Calculations on tetragonal Ag$_{4}$SSe [P4mm] with BLYP (remark: doubtful: it relaxed to a cell whose proportions differ from the given one's by over 8%) yield an enthalpy of formation of -0.1 eV atom⁻¹.
With r2SCAN, we obtain for monoclinic AlGaO$_{8}$Sb$_{2}$ [P2] a static relative permittivity of 12.
With r2SCAN, we obtain for rhombohedral AlAuLaPt [R3m] a phonon-limited basal-plane resistivity at 300 K of 16.73 μΩ cm, a 300 K lattice-scattering resistivity along c of 44.40 μΩ cm, an EPC constant λ of 0.510 and an electronic MFP λ$_{e}$ (T = 300 K) of 6.904 nm.
Calculations on trigonal CaIrO$_{6}$Pt [P312] with HSE06 yield a calculated energy band gap of 1.1 eV.
With HSEsol, we obtain for monoclinic C$_{4}$Ca$_{3}$Co [C2/m] a near-Fermi-level density of states (DOS, window half-width ≈ 0.2 eV) of 0.202 states/eV per atom.
With PBEsol, we obtain for tetragonal In$_{6}$ScY [P4/mmm] a mean atomic volume of 23 A^3/atom.
Calculations on hexagonal Ir$_{2}$Mg$_{3}$RhSi$_{3}$ [P-62m] with r2SCAN yield a calculated energy band gap of 0.0 eV.
Calculations on tetragonal Al$_{4}$GaN$_{2}$Sb$_{3}$ [I-4m2] with LDA yield an enthalpy of formation of -0.3 eV atom⁻¹.
Calculations on triclinic Al$_{7}$Ca$_{2}$GaO$_{14}$ [P1] with SevenNet-0 (machine-learned potential) yield an enthalpy of formation of -3.0 eV atom⁻¹.
Calculations on GdGaO3 [R3c] with HSE06 (remark: doubtful: the cell and its end members may not have kept one structure) yield a ΔE$_{mix}$ vs. R-3c Ga$_{2}$O$_{3}$ and R-3c Gd$_{2}$O$_{3}$ of -16.42 meV atom⁻¹.
Calculations on rhombohedral CdHfO$_{3}$ [R3c] with MACE-MPA-0 (machine-learned potential) yield a mean atomic volume of 13 A^3/atom.
Calculations on MnFeZn4 [P4/mmm] with SevenNet-l3i5 (machine-learned potential) yield an enthalpy of formation of 0.0 eV atom⁻¹.
Calculations on orthorhombic Al$_{2}$BiLaO$_{6}$ [Imm2] (-1.5% uniaxial strain along [100]) with r2SCAN yield a mean atomic volume of 11 A^3/atom.
Calculations on tetragonal Br$_{4}$Cl$_{2}$Rb$_{2}$Te [I4/m] with LDA yield a mean atomic volume of 30 A^3/atom.
Calculations on cubic Gd$_{3}$OSc [Pm-3m] (-1.2% biaxial strain in the (001) plane) with HISS (remark: not the ground state) yield a near-Fermi-level density of states (DOS, window half-width ≈ 0.2 eV) of 0.384 states/eV per atom, a spin polarisation in the vicinity of the Fermi level of 34.62 %, a largest atomic spin magnetic moment of 7.286 μ_B, an E(ε) − E(0) of 2.399 meV atom⁻¹ and a mean in-plane stress σ$_{∥}$ (positive = tensile) of -1.325 GPa.
Calculations on Sn2Ge5Si [R3m] with PBEsol (remark: without LO-TO splitting) yield a highest-frequency Γ mode without LO–TO splitting of 342 cm^-1.